[DFT (r2SCAN)] V4FeOsSi2 (space group Pm), no spin: formation energy from the elements = -0.47 eV/atom
[DFT (PBE)] tetragonal CuFeS2 (space group I-42d): net magnetization = 0.00 μ_B/atom